Calculated properties

TM run on Ba2WO5 (Pnma), Ti substituting for W, 1 in 4 finished: net spin moment of the cell = 2 μB, largest spin moment on one atom = 0.592 μB
PBEsol run on Pt6AlIn (Fm-3m) finished: volume = 15.3 Å³ per atom
PBEsol run on Na2H4AlO4Cl (P4/nmm), N substituting for O, 1 in 16 finished: lattice constant a = 7.555 Å, lattice constant c = 4.993 Å, mean distance from the doped site to its nearest neighbour = 1.041 Å, change in volume per atom = 0.843 %
LDA run on ZnMgS₂ (Pmn2₁), aluminum-on-zinc substitution, 1 of 16 replaced (remark: doubtful) finished: net spin moment of the cell = 0.014 μB, largest spin moment on one atom = 0.002 μB